crystal	symmetry	method	density of states N(E) averaged over approximately E_F ± 0.2 eV [states/eV per atom]
LaZrAgN	No. 63	vdW-DF-C09	0.641